| compound | case | theory | remark | result |
|---|---|---|---|---|
| Si(100)-(2×1) with every dimer capped by one OH and one H, the OH groups aligned on one side of the row | surface O atom (bonded to H and Si, and to Al of the adsorbate; donating an H bond to O; level with the adsorbate-free surface's top heavy atom) beside intact adsorbed AlMe3, surface coverage 0.85 nm⁻² | r2SCAN+rVV10 | at best metastable, as a reacted form is lower | bond length O-H 0.98 Å; bond length O-Si 1.72 Å; bond length O-Al (to the adsorbate) 1.95 Å; hydrogen-bond length from H to its acceptor (donated to O) 2.01 Å |
| hydroxylated α-Al2O3(0001), with 15.3 bridging OH per nm² | surface O atom (bonded to H and 2 Al, and to Ta of the adsorbate; donating 2 H bonds to O; level with the adsorbate-free surface's top heavy atom; O-Al 1.88 to 2.02 Å, O-adsorbate Ta 2.30 Å) beside the adsorbed product of the step O-H* + TaCl5 → O-TaCl4* + HCl, coverage 0.73 per nm² | r2SCAN+rVV10 | the product may have lower forms | bond length O-H 0.98 Å; shortest hydrogen-bond length from H to its acceptor (donated to O) 2.03 Å |
| α-cristobalite SiO2(101) with 4.9 single silanols per nm² | O atom (in C5H7HfO2; bonded to H and Hf; accepting an H bond from O, donating an H bond to O; one of 2 alike) of the adsorbed product of the step O-Hf(C5H5)(NMe2)(OH)* + H2O → O-Hf(C5H5)(OH)2* + HNMe2 (earlier: HfCp(NMe2)3 binds at O-H and loses NMe2 as HNMe2, then H2O replaces the grafted group's NMe2 with OH, releasing HNMe2), coverage 0.61 per nm² | r2SCAN+rVV10 | the product may have lower forms | bond length O-H 0.97 Å; bond length O-Hf 1.98 Å; hydrogen-bond length from H to its acceptor (accepted from O) 1.84 Å; hydrogen-bond length from H to its acceptor (donated to O) 2.28 Å; height above the adsorbate-free surface's top heavy atom 1.5 Å |
| amorphous InGaZnO4 with 6.9 OH per nm² | surface O atom (bonded to H and In, and to Zr of the adsorbate; donating an H bond to O; level with the adsorbate-free surface's top heavy atom) beside the adsorbed product of the step O-ZrCl3* + H2O → O-ZrCl2(OH)* + HCl (earlier: ZrCl4 binds at O-H and loses Cl as HCl), coverage 0.86 per nm² | r2SCAN+rVV10 | one small patch, and a learned potential made the glass; the surface is metastable, as it has a lower form; the product may have lower forms | bond length O-H 1.00 Å; bond length O-In 2.20 Å; bond length O-Zr (to the adsorbate) 2.06 Å; hydrogen-bond length from H to its acceptor (donated to O) 1.60 Å |
| bare monoclinic HfO2(-111) | surface O atom (bonded to H and 2 Hf; 0.1 Å above the adsorbate-free surface's top heavy atom) beside reacted hexafluoroacetylacetone (enol) (split into C5HF6O2 (on Hf) and H (on O)), coverage 0.76 per nm² | r2SCAN+rVV10 | other products may be lower | bond length O-H 0.96 Å; shortest bond length O-Hf 2.16 Å; longest bond length O-Hf 2.20 Å |
| germanium | H(i)-O(i) pair, at the measured lattice, charge +1, C2 symmetry | DFT (PBEsol) | - | bond length O-H (at the defect, 64-site cell, one k-point) 0.995 Å |
| AlN(10-10) surface with every topmost Al capped by one OH and every topmost N by one H | surface O atom (bonded to H and Al, and to Hf of the adsorbate; donating an H bond to O; level with the adsorbate-free surface's top heavy atom; one of 2 alike) beside intact adsorbed HfCl4, surface coverage 1.08 nm⁻² | r2SCAN+rVV10 | the surface is metastable, as it has a lower form | bond length O-H 0.98 Å; bond length O-Al 1.77 Å; bond length O-Hf (to the adsorbate) 2.23 Å; hydrogen-bond length from H to its acceptor (donated to O) 1.93 Å |
| hydroxylated β-Ga2O3(010), with 5.8 terminal OH and 5.8 bridging OH per nm² | O atom (in GaHO; bonded to H and Ga) of the adsorbed product of the step (O)2GaEt* + H2O → (O)2Ga(OH)* + C2H6 (earlier: GaEt3 binds at O-H and loses Et as C2H6, then the grafted group loses Et as C2H6 to another O-H), coverage 0.73 per nm² | r2SCAN+rVV10 | the product may have lower forms | bond length O-H 0.96 Å; bond length O-Ga 1.80 Å; height above the adsorbate-free surface's top heavy atom 1.4 Å |
| hydroxylated m-ZrO2(001) at a bridging OH coverage of 7.5 nm⁻² | surface O atom (bonded to H and 2 Zr, and to Mo of the adsorbate; 0.1 Å above the adsorbate-free surface's top heavy atom) beside the adsorbed product of the step O-H* + MoO2Cl2 → O-MoO2Cl* + HCl, surface coverage 0.93 nm⁻² | r2SCAN+rVV10 | the product may have lower forms | bond length O-H 0.96 Å; shortest bond length O-Zr 2.21 Å; longest bond length O-Zr 2.39 Å; bond length O-Mo (to the adsorbate) 2.22 Å |